Simulation summary

DFT-HSE06 gives CuS$_{2}$Tb(010) surface in P2$_{1}$/c, no. 14 (terminated by Tb over S, from the bulk band edges) (remark: 4f levels left out) an electron affinity (EA) of 1.9 eV.
DFT-HSE06 gives BiSe$_{3}$Si(10$\bar{1}$7) surface in R$\bar{3}$, no. 148 (terminated by Se over Se (out of SiSe), Si (out of SiSe), BiSe and Se, from the bulk band edges) an electron affinity (EA) of 4.2 eV.
DFT-HSE06 predicts that the (110) surface of ZnIr2S4 in Fd-3m (ending in S over Ir, from the bulk band edges) has an electron affinity (EA) of 4.4 eV.
DFT-HSE06 gives MnO$_{3}$Se(011) surface in P2$_{1}$/c, no. 14 (terminated by O over Mn and SeO$_{2}$, from the bulk band edges) an electron affinity (EA) of 1.6 eV.
DFT-HSE06 predicts that the (001) surface of LaCrSe3 in Pnma (ending in Se over La, from the bulk band edges) has an electron affinity (EA) of 4.1 eV.
DFT-HSE06 predicts that CaLa$_{2}$Se$_{4}$(001) surface in I$\bar{4}$2d, no. 122 (terminated by a half-occupied layer of Ca over 2 Se, from the bulk band edges) has an electron affinity (EA) of 2.5 eV.
r²SCAN+U gives CoGeO$_{3}$(001) surface in C2/c, no. 15 (terminated by O over O, O and Ge, from the bulk band edges) an electron affinity (EA) of 4.7 eV.
DFT-HSE06 gives As$_{2}$O$_{6}$S(001) surface in P2$_{1}$2$_{1}$2, no. 18 (terminated by 2 O over As$_{2}$S, from the bulk band edges) an electron affinity (EA) of 2.1 eV.
DFT-r2SCAN gives norsethite BaC$_{2}$MgO$_{6}$(01$\bar{1}$2) surface in R$\bar{3}$m, no. 166 (terminated by O over C, 2 O and BaMg, from the bulk band edges) an electron affinity (EA) of 2.9 eV.
DFT-HSE06 gives AgAlF$_{6}$Mg(10$\bar{1}$0) surface in P$\bar{3}$1c, no. 163 (terminated by Mg (out of MgAl) over 2 F, 2 F, Al (out of MgAl) and 2 F, from the bulk band edges) an electron affinity (EA) of 1.1 eV.
r²SCAN+rVV10 predicts that AgAlSeTe(010) surface in Cc, no. 9 (terminated by AgTe over AlSe, from the bulk band edges) has an electron affinity (EA) of 3.9 eV.
DFT-r2SCAN predicts that O$_{9}$P$_{3}$Y(10$\bar{1}$) surface in P2$_{1}$/m, no. 11 (terminated by 2 O over 2 O, from the bulk band edges) has an electron affinity (EA) of 2.1 eV.